Calculated properties

- Ga2B2N3Sb in R3m: DFT (r2SCAN) N(E) within ~0.2 eV of E_F 0.115 states/eV per atom
- TaMnAu6 in C2/m: DFT (LDA) net magnetic moment μ 0.52 μB/atom
- ordered Ba0.5Sr0.5TiSn2O6 in I4mm, +1% biaxial strain in the (001) plane: GW (G0W0@HSE06) calculated VBM–CBM gap 3.20 eV
- CoPt2Cu3 in Pmmm, +1.5% biaxial strain in the (001) plane: PET-OMat-S (machine-learned potential) elastic strain energy 5.448 meV atom⁻¹, mean in-plane normal stress in the tension-positive convention 4.384 GPa
- ordered Hf0.5Ti0.5O2 in P-421m, +1% biaxial strain in the (001) plane: hybrid DFT (HSE06) calculated lowest direct bandgap 4.018 eV
- Ca2La2Pd2CuAg in Cm, at 1 GPa: hybrid DFT (HSE06) V/N 25.4 Å³/atom
- CoNi in Pmma, at 20 GPa: PBEsol+SOC net magnetic moment μ 1.14 μB/atom; vs expt.: Co0.5Ni0.5 (alloy, Fm-3m) at ambient pressure: saturation moment per atom 1.14 μB
- AuSn4InSb4 in P2, at 3 GPa: WC N(E) within ~0.2 eV of E_F 0.485 states/eV per atom